Ir(CF₃C(O)CC(CF₃)O)/Ir(100) was studied in rev-vdW-DF2, where its intramolecular C–F bond length of the adsorbed species equals 1.35 Å.